First-principles data

| crystal | space group | case | functional | remark | result |
|---|---|---|---|---|---|
| an O vacancy near the interface of HfO2/SiO2 on Si(001) | - | 4.5 Å into the amorphous HfO2 from interface 2, the first interface of SiO2 with HfO2, total charge 0, reaction: the O vacancy + H2 → 2 H on its cations | r2SCAN+rVV10 | one path at one site in one model; not checked against measurements | forward barrier 0.27 eV; reverse barrier 1.92 eV; reaction energy (final less initial state) -1.65 eV |
| surface-bound cyclo[CH<sub>2</sub>CH<sub>2</sub>CH<sub>2</sub>CH<sub>2</sub>CH<sub>2</sub>CH] on Si-terminated TiSi<sub>2</sub>(111) in the C54 structure | - | - | r2SCAN+rVV10//rev-vdW-DF2 | the same calculation in rev-vdW-DF2 missed its lab check | formation energy (against CH4(g) and H2(g)) 4.26 eV |
| gaseous IrCl2Br2 | - | name: dibromodichloroiridium | PBE0-D3(BJ)//ωB97X-D3(BJ) | a ground state's spin is unsure | electronic energy of the quartet relative to the doublet -0.10 eV |
| (100)-oriented HfF<sub>4</sub> surface | - | ligand transfer F* + Si(CH3)4 → CH3* + SiF(CH3)3, which hands CH3 to a top Hf atom (originally bonded to 6 F), 1.52 nm² surface cell | r2SCAN+rVV10 | this method missed its lab check on barriers | activation barrier (from the adsorbed state) 1.42 eV; transition-state energy (relative to the separated reactants) 0.83 eV; reverse barrier (from the adsorbed products) 1.19 eV; overall barrier (largest rise from any state to a later one, desorption included) 1.42 eV |
| HfO2 | Pca21 | F on O's site, on the O site with 3 Hf neighbours at a mean 2.10 Å, net spin 1 μB at charge 0 and 0 μB at charge -1, in a metastable form at charge 0 | HSE06 + one-dimensional multiphonon theory | one charge is never the lowest (negative U); near or past the s-wave limit, so it only shows fast capture; such values missed their lab check badly, and real capture can be far faster | direct multiphonon capture cross-section at 300 K (electron capture at charge 0) 1.3e-14 cm²; direct multiphonon capture cross-section at 150 K (electron capture at charge 0) 1.7e-14 cm²; direct multiphonon capture cross-section at 450 K (electron capture at charge 0) 1.1e-14 cm²; direct multiphonon capture coefficient at 300 K (electron capture at charge 0) 1.1e-07 cm³/s; activation energy of the capture cross-section near 300 K (electron capture at charge 0) -0.01 eV |
| Si<sub>32</sub>C<sub>16</sub>O<sub>48</sub>H<sub>32</sub> supercell representing OSG (SiCOH) with one CH<sub>2</sub> bridge per three oxygen bridges | - | one CH4 molecule, at rest in the lowest-energy site of one cell, centered 2.5 Å from the nearest atom of the pristine glass, shortest H–H contact 2.32 Å | r2SCAN+rVV10 | the glass is a bond-switching model | harmonic wavenumber of the guest with the glass held still (13th highest mode) 120 cm-1; harmonic wavenumber of the guest with the glass held still (14th highest mode) 100 cm-1 |
| gaseous Mo(NH2)3⁺ | - | triplet, cation of: triamidomolybdenum | r2SCAN-D4//ωB97X-D3(BJ) | the singlet is spin-contaminated, so the true gap is probably about twice this | electronic energy of the singlet relative to the triplet 0.31 eV |
| heavily boron-doped ZnO (P63mc, 6.25% of the zinc replaced, 2.6×10²¹ dopant atoms/cm³) | - | regularly spaced neutral dopants, constrained to the pristine r2SCAN cell, no SO coupling | DFT-r2SCAN | not checked against measurements | Fermi level above the conduction band edge (undoped host with as many electrons in rigid bands) 1.769 eV; density of states at the Fermi level (undoped host with as many electrons in rigid bands) 3.3e+21 per eV per cm³ |
| Nb<sub>6</sub>Zn<sub>7</sub> | R-3m, No. 166 | structure optimized with r2SCAN | r2SCAN + Boltzmann transport with a constant relaxation time | this method missed its lab check on Hall coefficients for a constant mean free path | ordinary weak-field Hall coefficient at 295 K (negative if electron-like) (field along a) 5.28 ×10⁻¹⁰ m³/C; ordinary weak-field Hall coefficient at 295 K (negative if electron-like) (field along c) -30.6 ×10⁻¹⁰ m³/C; ordinary weak-field Hall coefficient at 295 K (negative if electron-like) (averaged over directions) -6.67 ×10⁻¹⁰ m³/C |
| V_O near the SiO<sub>2</sub>/Si<sub>3</sub>N<sub>4</sub> interface | - | a-SiO<sub>2</sub> side, 2.7 Å from interface 1, site with 2 Si nearest neighbors | HISS | one site in one model; the same calculation in HSE06 missed its lab check | transition level above valence band of amorphous Si3N4 (+2/+1) 1.26 eV; transition level above valence band of amorphous Si3N4 (+1/0) 1.83 eV; transition level above valence band of amorphous Si3N4 (0/-1) 4.38 eV; transition level above valence band of amorphous Si3N4 (-1/-2) 5.11 eV |
| dissociative attachment process e + PtH<sub>2</sub> → H⁻ + PtH in the gas phase | - | - | PBE0-D3(BJ)//ωB97X-D3(BJ) | not checked against measurements; includes a large, rough spin-orbit shift | thermochemical threshold energy at 0 K 2.34 eV |
| wurtzite AlN with Ca on 8.33% of the cation sites and Si on 8.33% of the cation sites | - | (0001) film at -1% biaxial strain, one quasi-random Al40Ca4Si4N48 cell, single domain | DFT (LDA) | not checked against measurements | piezoelectric constant e33 1.47 C/m²; piezoelectric constant e31 -0.63 C/m²; piezoelectric constant e15 -0.50 C/m²; piezoelectric constant e31,f of a clamped film -1.13 C/m² |
| orthorhombic copper monotelluride | - | r²SCAN geometry, a < b < c setting | LAK | without dispersion, so weakly bound layers or chains may lie too far apart; the lattice has imaginary phonons at 295 K in one or more functionals | ballistic conductance per area (across the (111) plane) 0.597 ×10¹⁵ S/m² |
| wurtzite gallium nitride | - | vacancy–magnesium defect pair (V<sub>N</sub>–Mg<sub>Ga</sub>), lowest-energy configuration for each charge state | DD-r2SCAN | not checked against measurements | relaxation volume (charge 0) 0.5 Å³; slope of the formation energy with tensile biaxial strain in the (001) plane (charge 0) -5 meV/%; slope of the formation energy with tensile strain under uniaxial stress along [100] (charge 0) -2 meV/% |
| gas-phase dissociative ionization e⁻ + Ti(vinyl)(OMe)3 → Ti(OMe)3⁺ + C2H3 + 2 e⁻ | - | - | B2GP-PLYP-D3(BJ)//ωB97X-D3(BJ) | not checked against measurements | thermochemical threshold energy at 0 K 9.31 eV |
| amorphous mixed oxide of indium, gallium and zinc in the atomic proportions 2:3:1 | - | O atom (of those within 4 Å) whose 1s level changes most at an O vacancy holding one H (charge +1) | LAK ΔSCF on r2SCAN geometries | not checked against measurements; a learned potential made the glass; some sites include a lasting rearrangement of the glass | scatter (1σ) of the core-level O 1s binding-energy shift (over 6 sites) 0.35 eV |
| niobium trialuminide (Al<sub>3</sub>Nb) | I4/mmm, No. 139 | copper replacing niobium (Cu<sub>Nb</sub>), tetragonal D0_22-ordered, space group I4/mmm (No. 139) | DFT-r2SCAN | - | relaxation volume (256-site supercell) -2.5 Å³; distance from the defect atom to the nearest Al atom 2.67 Å; Bader charge of the Cu defect atom -0.73 e |
| pre-reaction complex of the gas-phase silylation TaF<sub>5</sub> + SiH<sub>2</sub>Cl<sub>2</sub> → Ta(SiHCl<sub>2</sub>)F<sub>4</sub> + HF | - | singlet spin state | ωB97X-D3(BJ) | - | Ta-F distance (bond that the reaction breaks) 1.90 Å; Ta-F Mayer bond order (bond that the reaction breaks) 0.92; H-Si distance (bond that the reaction breaks) 1.47 Å; H-Si Mayer bond order (bond that the reaction breaks) 0.95; Ta-Si distance (bond that the reaction forms) 3.73 Å; Ta-Si Mayer bond order (bond that the reaction forms) 0.00 |
| CH<sub>3</sub>C(CH<sub>2</sub>)OH_ads on rhodium (211) | - | - | rev-vdW-DF2 | this method missed its lab check | adsorption energy (negative if bound) -1.79 eV; formation energy (against CH4(g), H2O(g) and H2(g)) 1.55 eV |
| Si<sub>0.5</sub>Ge<sub>0.5</sub>(100)-(2×1):H (one H per dimer atom) | - | etch step (*Ge)2(*GeH)Si(OH) + H2O(g) → (*Ge)2Si(OH)2 + *GeH2 (H2O breaking the Si-Ge dimer bond), at the Si atom initially bonded to one O (1.66 Å) and three Ge (2.39, 2.39, 2.46 Å), 2.46 Å bond cleaved, 1.22 nm² surface cell | r2SCAN+rVV10 | one random arrangement of the alloy | Si-O distance at the transition state (a bond that the reaction forms) 1.88 Å; Ge-H distance at the transition state (a bond that the reaction forms) 2.35 Å; O-H distance at the transition state (a bond that the reaction breaks) 0.99 Å; Si-Ge distance at the transition state (a bond that the reaction breaks) 3.11 Å |
| hydroxylated wurtzite ZnO(0001), with 5.6 bridging OH per nm² | - | reaction SiMe3(NMe2) → SiMe3* + NMe2* (SiMe3(NMe2) = (dimethylamino)trimethylsilane), 1.08 nm² cell, gas at 10 Pa | transition-state theory on r2SCAN+rVV10 | this method missed its lab check on sticking probabilities; includes a rearrangement of the surface; the polar slab has an unscreened field; the saddle may be that of another motion | Arrhenius activation energy of the reaction from the adsorbed state (250 °C) 0.58 eV; log10 of the prefactor of the reaction from the adsorbed state in s⁻¹ (250 °C) 11.6; log10 of the rate constant of the reaction from the adsorbed state in s⁻¹ (250 °C) 6.1; log10 of the forward rate per site in s⁻¹, ignoring the reverse reaction (250 °C) 0.0 |
| zinc-blende gallium arsenide | F-43m, No. 216 | molybdenum replacing gallium (Mo<sub>Ga</sub>), 1×10²⁰ cm⁻³ of defects in the -1 charge state, neglecting phonon-carrier scattering | r2SCAN + T-matrix and Boltzmann transport | this method missed its lab check on dopants that give free carriers; the defect's scattering is probably a little low; the change in the bonds probably reaches beyond the atoms calculated | mean phonon-defect scattering rate (0.5 THz) 0.012 ns⁻¹; mean phonon-defect scattering rate (1 THz) 0.17 ns⁻¹; mean phonon-defect scattering rate (1.5 THz) 1.1 ns⁻¹; mean phonon-defect scattering rate (2 THz) 12 ns⁻¹; mean phonon-defect scattering rate (3 THz) 17 ns⁻¹; mean phonon-defect scattering rate (4 THz) 4.4 ns⁻¹ |
| YAG (YAG) | Ia-3d, No. 230 | silicon replacing oxygen (Si<sub>O</sub>) | DD-RSH-CAM | an unsure finite-size correction; the host's gap may be too wide | transition level above valence band (+6/+4) 3.48 eV; transition level below conduction band (+6/+4) 4.61 eV |
| P adatom on Co/Si-terminated CoSi<sub>2</sub>(110) | - | - | RPBE//rev-vdW-DF2 | the same calculation in rev-vdW-DF2 missed its lab check | formation energy (against PH3(g) and H2(g)) -0.84 eV |